Calculated properties

1. ordered LaTa0.5Nb1.5Ru2 (space group C222): BLYP (remark: doubtful: it includes the strain energy of another functional's geometry) ΔHf -0.35 eV atom⁻¹
2. NiIn4 (space group Pm-3m): PET-OMat-S (machine-learned potential) longitudinal sound speed in the polycrystalline material 3.219 km s⁻¹, aggregate shear-wave velocity VS 1.548 km s⁻¹, Debye temperature (elastic) 176.9 K
3. ordered Mg0.8Zn0.2Se (space group R3m), at 3 GPa: PBEsol (remark: without LO-TO splitting) highest Γ-point phonon frequency 349 1/cm
4. Ba2Sc2AsP (space group Imma): PBEsol ΔHf -0.98 eV atom⁻¹